Computed values

crystal, functional, remark, result
"amorphous Zr-Al-Hf-O-N (cation ratio Zr:Al:Hf = 64:23:13, N/(N+O) = 0.14)", r²SCAN with HSE06's shift, a learned potential made the glass, calculated Tauc gap 3.92 eV; refractive index at 633 nm 2.207
amorphous B0.63Si0.2Ba0.17Ox, r²SCAN with HSE06's shift, a learned potential made the glass, calculated Tauc gap 6.81 eV; refractive index at 633 nm 1.569
"amorphous In–Si–Te (12 at.% In, 35 at.% Si and 53 at.% Te)", r²SCAN with HSE06's shift, "a learned potential made the glass; this method failed a lab check: Tauc gap, between like materials", calculated Tauc gap 1.06 eV
amorphous HfLuOx (Hf:Lu = 86:14), r²SCAN with HSE06's shift, a learned potential made the glass, calculated Tauc gap 5.52 eV; refractive index at 633 nm 2.064